Computed values

compound, case, functional, remark, activation barrier from the separately adsorbed reactants [eV]
reaction Ru(dmbd)* + O* → Ru* + CH3C(CH2)C(CH3)CH2O* on Ru(10-15), "dmbd: 2,3-dimethylbutadiene", optB88-vdW//rev-vdW-DF2, "the same calculation in rev-vdW-DF2 missed its lab check; the saddle is only one stage's, and another may be higher; DFT didn't follow the whole path", 2.21
surface reaction CH2C(O)CHC(CH)O* + O* ⟶ CH2C(O)CHC(C)O* + OH* on the Mo(321) slab, -, optB88-vdW//rev-vdW-DF2, the same calculation in rev-vdW-DF2 missed its lab check, 1.20
surface reaction CH3NC(CH3)NCH2* + O* ⟶ CH3NC(CH3)NCH* + OH* on the Rh(111) slab, -, optB88-vdW//rev-vdW-DF2, the same calculation in rev-vdW-DF2 missed its lab check, 1.44
the reaction Ir(cod)* + O* → Ir(cyclo[CCH2CH2CHCHCH2CH2CH])* + OH* on Ir(211), "cod: 1,5-cyclooctadiene", RPBE//rev-vdW-DF2, -, 1.16